DFT results

PBEsol on r2SCAN geometries predicts that Ir migration by the vacancy mechanism in MoP (P-6m2) (on P's site, paired with a vacancy of P, rich limits set by the pure elements or spontaneous vacancies, ignoring other compounds) (remark: the same calculation in r2SCAN missed its lab check; an upper bound; diffusion in real samples may be far faster) has an activation energy of diffusion with equilibrium vacancies (Mo-rich) of 3.10 eV and an activation energy of diffusion with equilibrium vacancies (P-rich) of 4.63 eV.
HSE06 on r2SCAN+rVV10 geometries predicts that wurtzite ZnO co-doped with Na (4.17% of cation sites) and B (4.17% of cation sites) (stress-free, single Zn44Na2B2O48 special quasirandom structure, lowest-barrier path found without constraints for polarization reversal in 48 formula units) (remark: not checked against measurements) has a switching barrier of 47.2 meV per formula unit.
HSE06 ΔSCF on r2SCAN+rVV10 geometries gives a surface Al atom (bonded to F and 3 N; 1.7 Å below the adsorbate-free surface's top heavy atom; one of 3 alike) beside intact adsorbed SiMe3(NMe2) on partially F-terminated AlN(0001) (three F to every four top Al atoms) (adsorbate coverage of 1.00 per nm²) (remark: its lab check passed, but had no case like this; the slab has an unscreened polarization field; the slab's own field lowers the top's lines by roughly 0.55 eV against the substrate's; a bond of the surface opens) a core-level Al 2p3/2 binding-energy shift (relative to the substrate's own line) of -0.45 eV.
r2SCAN predicts that Si on C's site next to interstitial O in 4H-SiC (P63mc) (in its lowest form at each charge) (remark: not checked against measurements) has a relaxation volume (charge -2, Fermi level at the valence band top) of 24.8 Å³, a relaxation volume (charge -2, Fermi level at the conduction band bottom) of 24.1 Å³, a slope of the formation energy with tensile biaxial strain in the (001) plane (charge -2, Fermi level at the valence band top) of -524 meV/%, a slope of the formation energy with tensile strain under uniaxial stress along [100] (charge -2, Fermi level at the valence band top, minimum over orientations) of -211 meV/% and a slope of the formation energy with tensile strain under uniaxial stress along [100] (charge -2, Fermi level at the valence band top, maximum over orientations) of -209 meV/%.
RPBE-D3//r2SCAN+rVV10 gives XeF2 on aminated m-HfO2(001) (3.8 bridging NH2 and 3.8 bridging OH per nm²) (undissociated, 0.95 molecules/nm²) (remark: not checked against measurements; the surface is metastable, as it has a lower form; at best metastable, as a reacted form is lower in r2SCAN+rVV10) an adsorption energy (negative if bound) of -0.36 eV.
ωB97M-V with measured sublimation enthalpies predicts that the reaction Co(iPr-amd)2(g) + CH3CH(CH3)OH(g) → Co(s) + 2 HiPr-amd(g) + CH3C(CH3)O(g) (HiPr-amd: N,N'-diisopropylacetamidine, iPr-amd: N,N'-diisopropylacetamidinate) (remark: this method missed its lab check) has a reaction enthalpy at 298 K of -0.64 eV.
r2SCAN gives an O atom (bonded to 2 In and 1 Zn; to 3 In and 1 Zn without the defect; 3.37 Å from the defect) at interstitial H (charge +1; as a hydroxyl; nearest metals In at 2.6 Å, In at 2.6 Å, Zn at 2.7 Å, Zn at 2.7 Å and In at 3.0 Å) in amorphous oxide with a metal composition of In:Ga:Zn = 5:1:6 (remark: not checked against measurements; a learned potential made the glass; without the cell's charged background, about 0.2 eV higher per unit of positive charge; with the core hole its sign may differ) an initial-state O 1s binding-energy shift (relative to its element's mean in the defect-free film) of -0.10 eV and an initial-state O 1s binding-energy shift (relative to the same atom without the defect) of -0.18 eV.
PBEsol gives equiatomic iron-cobalt (Pm-3m) (under (112)[-1-11] shear, all other stress components relaxed) a distance between the Co-Co neighbours that the load stretches most (at 17.5% shear strain) of 3.111 Å, a distance between the Co-Co neighbours that the load stretches most (at 19.2% shear strain) of 3.144 Å and a distance between the Co-Co neighbours that the load stretches most (at 21% shear strain) of 3.176 Å.
r2SCAN+rVV10 predicts that the reaction O-ZnEt* + H2O2 → O-Zn(OEt)* + H2O (oxidant's insertion; following O-H* + ZnEt2 → O-ZnEt* + C2H6; the grafted Zn is bonded to one O and one OH of the surface) on hydroxylated wurtzite ZnO(0001) (5.6 bridging OH nm⁻²) (1.08 nm² simulation cell) (remark: other bonds change too; the polar slab has an unscreened field; the saddle covers only a later part of the step) has a lower bound on the transition state's imaginary frequency of 406 cm-1.
HSE06-D3(BJ)//r2SCAN+rVV10 predicts that the reaction Zr(PEt3)* + 4 F* → Zr vacancy + ZrF4(PEt3)(g) at a top Zr atom (originally bonded to 6 F) on β-ZrF4(100) (1.54 nm² cell) (remark: not checked against measurements) has a desorption energy of the etch product of 4.01 eV.
HSE06 on r2SCAN+rVV10 geometries predicts that Zn-Si co-doped h-BN-like Al0.67Sc0.33N (4.17% Zn, 4.17% Si of cation sites), constrained to be planar (relaxed lattice parameters and positions (zero stress), one Al28Sc16Si2Zn2N48 SQS, no configurational averaging) (remark: not checked against measurements) has an energy relative to the wurtzite phase of 83.4 meV per formula unit.
r2SCAN gives an O atom (bonded to 1 In and 3 Zn; 3.04 Å from the defect) at an O vacancy (charge 0; the missing O was bonded to 2 In and 2 Zn; nearest metals In at 1.8 Å, Zn at 1.8 Å, Zn at 2.5 Å, In at 2.7 Å and Zn at 3.1 Å) in amorphous In-Zn-O with In:Zn = 1:2 (remark: not checked against measurements; a learned potential made the glass; with the core hole its sign may differ) an initial-state O 1s binding-energy shift (relative to its element's mean in the defect-free film) of 0.16 eV and an initial-state O 1s binding-energy shift (relative to the same atom without the defect) of 0.18 eV.